Calculations on HgZn3S4 (space group P3m1) with DFT (PBEsol) yield a cell volume per atom of 20.6 Å3/atom.
Calculations on CaWO4 (space group I41/amd) with DFT (PBE) yield an isotropic shear modulus μ (Hill approximation) of 24.69 GPa, a polycrystalline Young's modulus (Hill) of 66.31 GPa, a c11 of 132.2 GPa, a c12 of 30.16 GPa and a c13 of 44.41 GPa. In experiments on CaWO4 (I41/a), the Young's modulus is 96 GPa. In experiments on CaWO4 (tetragonal, I41/a), the shear modulus is 37.41 GPa (293 K, Hill average of single-crystal elastic constants).
Calculations on GeSSe (space group C2, no. 5) (C2 ordering) with DFT (PBEsol) yield a cell volume per atom of 25.1 Å3/atom.
Calculations on CoBN2 (space group P-6m2, no. 187) with WC (remark: doubtful: it includes the strain energy of another functional's geometry) yield a formation energy of 0.11 eV atom⁻¹.